{"formula": "ScAgBr4", "sg": "P2/m", "case": "-0.8% uniaxial strain along [001]", "xc": "PBE+D3(BJ)", "lattice constant a [Å]": 6.213, "lattice constant b [Å]": 3.900, "lattice constant c [Å]": 6.950, "density [g/cm³]": 4.660, "mean distance to the nearest neighbour [Å]": 2.680, "shortest distance from Sc to its first shell of neighbours [Å]": 2.630}
{"formula": "Ge2SSe", "case": "2D slab, uniaxially strained in-plane by +1%, normal to a shortest lattice vector", "xc": "CHGNet 0.3.0 (machine-learned potential)", "remark": "doubtful: it relaxed to a cell whose proportions differ from the given one's by over 8%; without LO-TO splitting", "top optical phonon [cm⁻¹]": 227}
{"formula": "wurtzite CSi", "xc": "PBE+D3", "remark": "doubtful: it includes the strain energy of another functional's geometry", "energy relative to the Cm structure [meV/atom]": -854.2}
{"formula": "Bi2O6PbTi", "sg": "R3", "xc": "MACE-MPA-0+D3(BJ) (machine-learned potential)", "elastic constant C44 [GPa]": 20.99, "Poisson's ratio (Hill average)": 0.412, "longitudinal speed of sound in a polycrystal [km/s]": 3.405, "transverse speed of sound in a polycrystal [km/s]": 1.314, "elastic Debye temperature [K]": 179.4}